compound  system  functional  remark  E(TS) − E(adsorbed reactants) [eV]
F/α-cristobalite SiO2(101) at a coverage of 4.9 nm⁻²  etch step (*O)SiF3 + HF(g) + HF(g) → *OH + HF(g) + SiF4(g) (HF breaking the last Si-O back bond, with a second HF as the proton's relay; once the site has reacted with 2 HF), 1.63 nm² cell  r2SCAN+rVV10  this method missed its lab check on barriers; a lower adsorbed state, with the proton already passed, may exist  1.27